We ran PBEsol on HSE06 geometries on a complex of a vacant boron site and an interstitial hydrogen atom in BN (F-43m, No. 216) (charge -1, spin 1/2, about Cs symmetry, nucleus: B with 4 N at 1.49 to 1.60 Å, 3.06 Å from the atom with the most spin, mean of 2 alike) and found that its isotropic hyperfine parameter a for ¹¹B is -3.27 MHz, its b(¹¹B) (A∥ = a + 2b) is 0.62 MHz, its boron-11 quadrupole coupling constant (QCC) is -1.00 MHz and its Voronoi atomic spin population ρ is 0.000 electrons.